DFT results

cubic HfFeRu2 (space group Fm-3m, No. 225) was studied in DFT-r2SCAN, where its largest local moment equals 3.40 μ_B, its magnetisation μ_0M equals 0.83 T, its magnitude of the spin polarisation of the Fermi-level density of states equals 57 % and its E(lowest non-FM order) − E(FM) equals 33.2 meV per magnetic atom. In experiments on KMnCl3 (α, Pnma), the ordered moment is 4.6 μB (for Mn). Within DFT-r2SCAN, tetragonal potassium manganese trichloride (space group P4/mbm, No. 127) is found to have a largest local moment of 4.39 μ_B, a magnetisation μ_0M of 0.00 T and an E(lowest non-FM order) − E(FM) of -63 meV per magnetic atom.